CuSbTe (Pnma, #62), (0 0 1) facet, 9.0 Å film | HSEsol | calculated band gap: 0.0 eV
AlH4Na (I4_1/a, #88) | HSE06 | calculated band gap: 5.8 eV
Al4MgY (Immm, #71) | HSE06 | calculated band gap: 0.0 eV
Ga2Mg5 (C2/c, #15), (0 0 1) facet, 4.5 Å film | HSE06 | calculated band gap: 0.0 eV
Y2Sc2AlN5 (C2/m), (100) surface, 18.8 Å film | HSE12s | calculated band gap: 0.2 eV
AgGa2Sc8 (C2/m, #12), (1 1 0) facet, 8.9 Å film | HSE06 | calculated band gap: 0.0 eV
Tl2HfSe3 (P21/m), (010) surface, 7.9 Å film | BLYP | calculated band gap: 2.0 eV
AgCs2CuO4 (Amm2, #38), (0 1 0) facet, 5.2 Å film | HSE06 | calculated band gap: 2.9 eV
ordered Ta0.5Nb0.5As0.25P1.75 (P1, #1) | HSE06 | calculated band gap: 0.0 eV
IrSi2Ti2 (P4/mbm, #127), (1 0 0) facet, 9.1 Å film | HISS | calculated band gap: 0.0 eV
Ag3Cu (P4/mmm, #123), (1 1 0) facet, 6.0 Å film | HSE03 | calculated band gap: 0.0 eV
C6Ta5Zr (Cmmm, #65) | PBEsol | calculated band gap: 0.0 eV
CdHgS3Zn (Cc, #9) | M08-HX | calculated band gap: 4.2 eV
Nb4NiZr4 (I4/mmm, #139) | HSE06 | calculated band gap: 0.0 eV
GaSbSr (Pnma, #62) | HSE06 | calculated band gap: 0.0 eV
Se2V (R3m, #160) | LDA+SOC | calculated band gap: 0.0 eV